{"formula": "FeRu", "sg": "Fd-3m", "case": "(001) surface, 7.3 Å film", "xc": "PBEsol", "remark": "not the ground state", "surface energy σ [J/m^2]": 3.01}
{"formula": "(0001) hexagonal lanthanum chloride surface", "case": "film 6.5 angstroms in thickness", "xc": "r²SCAN+D4", "remark": "doubtful: it includes the strain energy of another functional's geometry", "surface energy σ [J/m^2]": 0.51}
{"formula": "(11-20) AgAu surface", "sg": "No. 187", "case": "film 4.4 angstroms in thickness", "xc": "EAM (force field)", "surface energy σ [J/m^2]": 1.16}
{"formula": "(110) PtReS2Te2 surface", "sg": "No. 44", "case": "film 10.2 angstroms in thickness", "xc": "PBE", "remark": "doubtful: it includes the strain energy of another functional's geometry", "surface energy σ [J/m^2]": 0.42}
{"formula": "(110) rock-salt lead selenide surface", "case": "film 6.6 angstroms in thickness", "xc": "PBEsol", "remark": "doubtful: it includes the strain energy of another functional's geometry", "surface energy σ [J/m^2]": 0.61}
{"formula": "(010) AlNaK2As2 surface", "sg": "No. 72", "case": "film 15.1 angstroms in thickness", "xc": "LDA", "remark": "doubtful: it includes the strain energy of another functional's geometry", "surface energy σ [J/m^2]": 0.24}
{"formula": "(010) SiGe2N4 surface", "sg": "No. 11", "case": "film 4.5 angstroms in thickness", "xc": "PET-OMAD-S (machine-learned potential)", "surface energy σ [J/m^2]": 2.40}
{"formula": "AlSb", "sg": "F-43m", "case": "(110) surface, 4.4 Å film", "xc": "PBEsol", "surface energy σ [J/m^2]": 0.54}